Calculated properties

AgCuIn<sub>2</sub>Sn<sub>2</sub>S<sub>8</sub> (space group Imm2) was studied in DD-r²SCANH with spin-orbit coupling, where its DD-r²SCANH direct–fundamental gap difference E<sub>g</sub>,dir − E<sub>g</sub> equals 0.11 eV.